Formula & System & Functional & Remark & Initial-state energy on the reaction path, measured from the bare neutral dangling bond and isolated HCl [eV] \\
\hline
Si dangling-bond defect backed by Ge, O and Si, one each, near the interface of HfO$_{2}$/SiO$_{2}$ on Si$_{0.5}$Ge$_{0.5}$(001) strained to Si & 0.7 Å into the Si0.5Ge0.5 from interface 1, the upper (001) face of Si0.5Ge0.5 against SiO2, total charge 0, reaction: Si• + HCl → Si-Cl + H & LC-ωPBE & one path at one site in one model; the released atom ends up bonded, not free; not checked against measurements & 0.78 \\